First-principles data

compound & space group & case & theory & remark & ¹⁷⁷Hf Fermi contact hyperfine interaction [MHz] & ¹⁷⁷Hf anisotropic hyperfine parameter b (A∥ = a + 2b) [MHz] \\
\hline
monoclinic HfO2 & P21/c & Al on Hf's site next to W on Hf's site, charge -1, spin 1, about C1 symmetry, nucleus: Hf with 7 O at 2.03 to 2.26 Å, 3.57 Å from the atom with the most spin & DD-PBE0 on HSE06 geometries & hardly checked against measurements for such a metal; the isotropic part lacks core polarization & 5.47 & 0.28 \\